First-principles data

Formula & Case & Method & Remark & Result \\
\hline
splitting of Si(CH3)(OH)2–OSiH3 (a cluster mimicking low-k organosilica) at the Si–O bond by HF and H3O⁺ acting together in water & reactants plus 3 explicit H2O, preformed etchant complex conc. 1 M, associative mechanism & DLPNO-CCSD(T)/CBS//B3LYP-D4 plus ωB97M-V/SMD solvation & this method missed its lab check; in ωB97M-V/SMD it lies below a neighboring minimum, so is no barrier from that side & Gibbs free energy of TS3 (Si-O bond cleavage and H transfer) relative to the separated reactants at 25 °C 39.4 kJ/mol \\
aqueous reaction Si(NH2)(OH)2-NH2 + F⁻ (Si–N cleavage, SiN_x cluster model) & plus 3 explicit H2O, etchant conc. 1 M, proceeding associatively & LC-ωPBE-D3(BJ)/SMD//B3LYP-D4 & this method missed its lab check; in ωB97M-V/SMD it lies below a neighboring minimum, so is no barrier from that side & Gibbs free energy of TS3 (H transfer) relative to the separated reactants at 25 °C 34.7 kJ/mol \\
the aqueous cleavage of the Si-N bond of Si(NHSiH3)2(OH)-NHSiH3 (a cluster model of silicon nitride) by H3PO4 with H3O⁺ & 3 further explicit waters, etchant at 1 mol/L, its parts already together, associative path & ωB97M-V/SMD//B3LYP-D4 & this method missed its lab check & Gibbs free energy of TS3 (Si-N bond cleavage) relative to the separated reactants at 25 °C 2.1 kJ/mol; ΔG of the product complex vs. separated reactants (25 °C) -36.0 kJ/mol \\
Si–N bond-breaking reaction between HF2⁻ and Si(OH)2-NH in the Si3N4 model ring Si(OH)2NH(SiH2NH)3 under aqueous conditions & plus 3 explicit H2O, etchant conc. 1 M, proceeding associatively & r²SCAN-D4/SMD//B3LYP-D4 & this method missed its lab check; in ωB97M-V/SMD it lies below a neighboring minimum, so is no barrier from that side & Gibbs free energy of TS3 (Si-N bond cleavage) relative to the separated reactants at 25 °C 11.1 kJ/mol \\